DFT results

Task: estimate the r2SCAN result for Ta2Hg2F11 [C2/c].
Answer: ΔHf -3.00 eV atom⁻¹

Task: estimate the r2SCAN result for Sr4GeP [P4/mmm].
Answer: ΔHf -0.83 eV atom⁻¹

Task: estimate the r2SCAN result for ZnTiZr4 [Cmmm].
Answer: ΔHf -0.06 eV atom⁻¹

Q: What does r2SCAN give for TcCs3F7 [P4/mbm]?
A: The ΔHf is -2.88 eV atom⁻¹.

Q: What does r2SCAN give for Ir4Ni5 [I4/mmm]?
A: The ΔHf is 0.06 eV atom⁻¹.

Q: What does r2SCAN give for BiIrSc4 [P21/m]?
A: The ΔHf is -0.69 eV atom⁻¹.

Task: estimate the r2SCAN result for Al2RhRu [Fm-3m].
Answer: ΔHf -0.99 eV atom⁻¹

Task: estimate the r2SCAN+rVV10 result for AlY3Te6 [Cmc21].
Answer: ΔHf -1.35 eV atom⁻¹

Task: estimate the r2SCAN+rVV10 result for PuNaI4 [C2/m].
Answer: ΔHf -1.41 eV atom⁻¹

Task: estimate the r2SCAN result for SnCu3Ni4 [Pmma].
Answer: ΔHf -0.01 eV atom⁻¹

Task: estimate the r2SCAN result for Mn3Cu3Te8 [R-3m].
Answer: ΔHf -0.27 eV atom⁻¹

Q: What does r2SCAN+rVV10 give for C20H26N4O6S2 [P-1]?
A: The ΔHf is -0.22 eV atom⁻¹.

Task: estimate the r2SCAN result for AgF (argentous fluoride) [Pmmn].
Answer: ΔHf -1.15 eV atom⁻¹
As measured, AgF (NaCl type, Fm-3m) has a formation enthalpy of -48.5 kcal/mol (298 K).

Task: estimate the r2SCAN result for YbAu2In4 [P21/m].
Answer: ΔHf -0.49 eV atom⁻¹

Task: estimate the r2SCAN result for ZrPt2Au [I-4m2].
Answer: ΔHf -0.88 eV atom⁻¹

Task: estimate the r2SCAN result for IrSnAuSe3 [Cmcm].
Answer: ΔHf -0.27 eV atom⁻¹

Task: estimate the r2SCAN result for ZnCa2Si3 [Fmmm].
Answer: ΔHf -0.50 eV atom⁻¹

Task: estimate the r2SCAN+rVV10 result for KFeNbTe3 [P21/m].
Answer: ΔHf -0.62 eV atom⁻¹

Q: What does r2SCAN give for BaSrGa2Al2 [P4mm]?
A: The ΔHf is -0.45 eV atom⁻¹.

Task: estimate the r2SCAN+U result for Pd3CuO6 [P1].
Answer: ΔHf -0.56 eV atom⁻¹

Task: estimate the r2SCAN result for Sn2La6Ge [Amm2].
Answer: ΔHf -0.73 eV atom⁻¹

Q: What does r2SCAN+rVV10 give for FeNbS5 [P21/m]?
A: The ΔHf is -0.72 eV atom⁻¹.

Task: estimate the r2SCAN result for Hf (hafnium metal) [Fmm2].
Answer: ΔHf 0.09 eV atom⁻¹

Q: What does r2SCAN give for SnRh8Y3 [R3m]?
A: The ΔHf is -0.64 eV atom⁻¹.